According to DFT-r2SCAN, the recoil ejection of W from the surface of W(110), with half a layer of O in threefold hollows (2×1) (kick along the outward normal to the W atom, which has 10 W-W and 2 W-O bonds to the surface and lies 1.14 Å below the highest atom, 1.13 nm² cell at 0 K) has a mean length of its W–W bonds with the surface prior to the kick of 2.91 Å, a mean length of its W-O bonds to the surface before the kick of 2.05 Å, a Bader charge on the kicked W atom before the kick of 0.59 e, an average QTAIM charge of the O atoms directly bonded to it before the impulse of -1.04 e and an average QTAIM charge of the W atoms directly bonded to it before the impulse of 0.28 e.